Calculated properties

AcCo2Si2 (I4/mmm) | DFT-r2SCAN | cell volume per atom 17.6 Å³ per atom
CuAuGeSe3 (P4/nmm) | r2SCAN+rVV10 | cell volume per atom 20.6 Å³ per atom
IrZn4C3 (P-1) | DFT-r2SCAN | cell volume per atom 12.5 Å³ per atom
FeInHf2O6 (Pca21) | r2SCAN+U | cell volume per atom 12.7 Å³ per atom
ErNi2ScO5 (P-1) | DFT-HSE06 | cell volume per atom 10.6 Å³ per atom
Cr3Ge2Te4 (Cm) | DFT-r2SCAN | cell volume per atom 26.4 Å³ per atom
CuPdTe3 (R-3m) | r2SCAN+rVV10 | cell volume per atom 23.9 Å³ per atom
ZrNbO4 (P-1) | DFT-r2SCAN | cell volume per atom 11.4 Å³ per atom